DFT results

When Zn2MgF6 (P42/mnm) is calculated with r²SCAN, the electrons per atom (filled shells, Zn 3d) is 10, the band centre from the valence band top (filled shells, Zn 3d) is -2.74 eV, the electrons per atom (filled shells, F 2p) is 5.8 and the band centre from the valence band top (filled shells, F 2p) is -2.67 eV.